Simulation summary

Crystal; Case; Functional; Remark; Result
SnO2 in the amorphous state; reaction Sn-O + NH3 → Sn-NH2 + H-O of one molecule with one Sn-O bond, attack on Sn bonded to 5 O, cleaving one typical 2.06 Å bond to O that links 3 Sn, at 119° and 131° to that bond; r2SCAN+rVV10; "a learned potential made the glass; other bonds change too"; "ZPE correction to the energy of the reactant complex (relative to the isolated molecule and pristine glass) 0.18 eV; ΔZPE‡ relative to the separated gas molecule and glass host 0.03 eV; zero-point energy correction to the reaction energy (relative to the free gas and the empty glass) 0.14 eV"
La2Si2O7 in the amorphous state; reaction La-O + CH3OH → La-OCH3 + H-O of one molecule with one La-O bond, one typical site with d(La–O) = 2.74 Å, CN(attacked La) = 7 O, CN(leaving O) = 4 La, ∠La–O–La = 94°, 105° and 133° to this bond; r2SCAN+rVV10; "a learned potential made the glass; other bonds change too"; "ZPE correction to the energy of the reactant complex (relative to the isolated molecule and pristine glass) 0.08 eV; ΔZPE‡ relative to the separated gas molecule and glass host 0.08 eV; zero-point energy correction to the reaction energy (relative to the free gas and the empty glass) 0.08 eV"
Ga2O3 in the amorphous state; reaction Ga-O + H2 → Ga-H + H-O of one molecule with one Ga-O bond, for cleavage of one 1.78 Å bond chosen for its low transition- and final-state energies, with attack on Ga bound to 4 O and the leaving O bridging 2 Ga at 140°; r2SCAN+rVV10; a learned potential made the glass; ZPE correction to the energy of the reactant complex (relative to the isolated molecule and pristine glass) 0.17 eV
ZnSnO3 in the amorphous state; reaction Zn-O + H2 → Zn-H + H-O of one molecule with one Zn-O bond, one site chosen for a low-lying TS, bond length 2.07 Å, attacked Zn neighbors: 4 O, leaving O neighbors: 3 Zn + 1 Sn, angles to the bond: 97°, 111°, 125°; r2SCAN+rVV10; "a learned potential made the glass; other bonds change too; includes a lasting rearrangement of the glass"; ZPE correction to the energy of the reactant complex (relative to the isolated molecule and pristine glass) 0.16 eV
silicon-rich hydrogenated amorphous silicon nitride (SiN:H) with 13% H (modelled as Si52N56H16); reaction Si-H + NH3 → Si-NH2 + H2 of one molecule with one Si-H bond, at one 1.48 Å bond picked for a low transition state, with the attacked Si bonded to 1 H and 3 N, and the leaving H to 1 Si; r2SCAN+rVV10; "the glass is a bond-switching model; other bonds change too"; ZPE correction to the energy of the reactant complex (relative to the isolated molecule and pristine glass) 0.14 eV
normal-density SiO2 continuous random network generated by bond switching; reaction Si-O + HBr → Si-Br + H-O of one molecule with one Si-O bond, at one Si–O–Si linkage of 133°, 1.63 Å breaking bond selected for a low-energy final state, target Si bonded to 4 O, leaving O to 2 Si; r2SCAN+rVV10; the glass is a bond-switching model; "ZPE correction to the energy of the reactant complex (relative to the isolated molecule and pristine glass) 0.04 eV; zero-point energy correction to the reaction energy (relative to the free gas and the empty glass) 0.13 eV"
amorphous SiO2 with one OH group to six Si (modelled as Si36O75H6); reaction Si-OH + CH3OH → Si-OCH3 + H2O of one molecule with one Si-OH bond, at one 1.61 Å bond picked for a low transition state, with the attacked Si bonded to 4 O, and the leaving O to 1 H and 1 Si at an angle of 121° to the bond; r2SCAN+rVV10; "the glass is a bond-switching model; includes a lasting rearrangement of the glass"; "ZPE correction to the energy of the reactant complex (relative to the isolated molecule and pristine glass) 0.04 eV; ZPE-corrected minus uncorrected reaction energy (relative to the free gas and the empty glass, by-product released to the gas phase) -0.03 eV"
amorphous SiOCN (hydrogen content 11 at.%, cell composition Si40O40N18C10H14); reaction Si-C + HBr → Si-Br + H-C of one molecule with one Si-C bond, for one 1.98 Å Si–C bond giving a low transition state and a low product, where the attacked Si has 2 O, 1 N and 1 C nearest neighbours and the leaving C has 2 H and 2 Si at 97°, 109° and 140° to the bond; r2SCAN+rVV10; the glass is a bond-switching model; "ZPE correction to the energy of the reactant complex (relative to the isolated molecule and pristine glass) 0.04 eV; ΔZPE‡ relative to the separated gas molecule and glass host -0.01 eV; zero-point energy correction to the reaction energy (relative to the free gas and the empty glass) 0.17 eV"
amorphous SrTiO3; reaction Sr-O + H2 → Sr-H + H-O of one molecule with one Sr-O bond, at one 2.54 Å bond picked for a low transition state, with the attacked Sr bonded to 7 O, and the leaving O to 1 Ti and 3 Sr at angles of 100°, 104° and 146° to the bond; r2SCAN+rVV10; "a learned potential made the glass; other bonds change too"; ZPE correction to the energy of the reactant complex (relative to the isolated molecule and pristine glass) 0.15 eV
a-SiOC (9 at.% C, H-free, Si42C10O64 supercell); reaction Si-C + CH3OH → Si-OCH3 + H-C of one molecule with one Si-C bond, for a representative 1.93 Å bond between the Si under attack (bound to 2 O, 2 C) and the leaving-group C (bound to 4 Si, at 109°, 113° and 117° to the bond); r2SCAN+rVV10; "the glass is a bond-switching model; other bonds change too"; "ZPE correction to the energy of the reactant complex (relative to the isolated molecule and pristine glass) 0.11 eV; zero-point energy correction to the reaction energy (relative to the free gas and the empty glass) 0.12 eV"
a-SiC:H (42 at.% H, Si40C44H60); reaction Si-C + H2S → Si-SH + H-C of one molecule with one Si-C bond, at one 1.89 Å Si–C bond chosen for a low-energy product, with the attacked Si bonded to 4 C and the leaving C bonded to 1 H and 3 Si at 84°, 113° and 116° to the bond; r2SCAN+rVV10; the glass is a bond-switching model; "ZPE correction to the energy of the reactant complex (relative to the isolated molecule and pristine glass) 0.09 eV; zero-point energy correction to the reaction energy (relative to the free gas and the empty glass) 0.15 eV"
InGaZnO4 in the amorphous state; reaction Zn-O + NH3 → Zn-NH2 + H-O of one molecule with one Zn-O bond, at one 1.97 Å bond picked for a low transition state, with the attacked Zn bonded to 5 O, and the leaving O to 2 Zn, 1 Ga and 1 In at angles of 91°, 104° and 148° to the bond; r2SCAN+rVV10; "a learned potential made the glass; other bonds change too; includes a lasting rearrangement of the glass"; ZPE correction to the energy of the reactant complex (relative to the isolated molecule and pristine glass) 0.14 eV
Hf2Si2O5N2 in the amorphous state; reaction Hf-O + HBr → Hf-Br + H-O of one molecule with one Hf-O bond, at one 2.02 Å bond picked for a low transition state, with the attacked Hf bonded to 3 O and 2 N, and the leaving O to 1 Si and 1 Hf at an angle of 104° to the bond; r2SCAN+rVV10; a learned potential made the glass; ZPE correction to the energy of the reactant complex (relative to the isolated molecule and pristine glass) 0.06 eV